Computed values

## LuNbN2 [P63/mmc]
rev-vdW-DF2 results
formation energy from the elements: -1.70 eV/atom

## K3V3O8 [P-3m1]
r2SCAN results
formation energy from the elements: -2.57 eV/atom

## Sc3Au4Al7 [C2/m]
r2SCAN results
formation energy from the elements: -0.66 eV/atom

## ordered Sn0.125Ge0.875Te [R3m]
r2SCAN+rVV10 results
formation energy from the elements: -0.07 eV/atom

## AgMg2AlTe4 [I-4]
r2SCAN results
formation energy from the elements: -0.74 eV/atom

## BaSb3 [C2/m]
r2SCAN results
formation energy from the elements: -0.69 eV/atom

## AlCrCl6 [C2]
r2SCAN+U+rVV10 results
formation energy from the elements: -1.60 eV/atom

## Au4SiO4 [P42/n]
r2SCAN results
formation energy from the elements: -0.84 eV/atom

## KNbSi2O7 [P4bm]
HSE06 results
formation energy from the elements: -2.82 eV/atom

## Na2Si2S5 [Cmcm]
r2SCAN+rVV10 results
formation energy from the elements: -1.06 eV/atom

## ZrV2O6 [Cm]
HSEsol results
formation energy from the elements: -2.94 eV/atom

## RuMo2Se4 [P-1]
r2SCAN results
formation energy from the elements: -0.68 eV/atom

## Sc5SbSe4 [Immm]
PBEsol results
formation energy from the elements: -1.53 eV/atom

## Ho4C2As [Cmcm]
r2SCAN results
formation energy from the elements: -0.88 eV/atom

## Ca2Rh3Bi5 [Cmc21]
r2SCAN+rVV10 results
formation energy from the elements: -0.46 eV/atom

## Lu(OH)2Cl [P21/m]
rev-vdW-DF2 results
formation energy from the elements: -2.17 eV/atom